At the Boltzmann equation in PET-MAD, on a structure that the potential relaxed and DFT didn't, with K's mass set to 132.9 level, monoclinic CsKSnTe3 [#14] (temperature: 300, mass of: K, mass: 132.9) shows a mean relative phonon linewidth at 300 K (BTE, machine-learning potential, one element's mass changed) of 9.07 %. According to Boltzmann equation in PET-MAD, on a structure that the potential relaxed and DFT didn't, with Zn's mass set to 24.3, Zn3As2 [I41/acd] (temperature: 300, mass of: Zn, mass: 24.3) has a mean relative phonon linewidth at 300 K (BTE, machine-learning potential, one element's mass changed) of 19.01 %.